Calculated properties

Task: estimate the HSE06 on r2SCAN geometries result for an O atom (neighbours Ga at 1.81 Å (which has 4 O), Ga at 1.90 Å (3 O), Zn at 1.96 Å (4 O); 3.1 Å from the defect) at an O vacancy (charge 0; the missing O was bonded to 3 Ga; nearest metals Ga at 1.5 Å, Ga at 1.5 Å, Ga at 2.4 Å, Ga at 2.9 Å and Ga at 3.3 Å) in a-GaZnO (Ga:Zn = 5:1) (remark: such values missed their lab check; a learned potential made the glass).
Answer: nuclear quadrupole coupling constant C_Q of ¹⁷O 5.59 MHz and quadrupolar asymmetry parameter ηQ 0.38